Calculated properties

ThCr2Si2-type PuCo2Si2 was studied in r²SCAN, where its net magnetic moment equals 0.0 μB per atom.
Within r²SCAN, LiCaOF (P4/nmm) is found to have a calculated band gap of 5.7 eV.
Within r²SCAN, YAgAl (P-62m) is found to have a formation energy of -0.4 eV per atom.
cadmium metaarsenate (P-31m) was studied in r2SCAN+rVV10, where its Debye mean of the sound speeds equals 3.76 km/s, its highest sound speed in any direction equals 7.72 km/s, its lowest sound speed in any direction equals 2.74 km/s, its acoustic impedance of a polycrystal equals 39.2 MRayl and its least lattice thermal conductivity at 300 K by Cahill's model equals 1.24 W/(m K).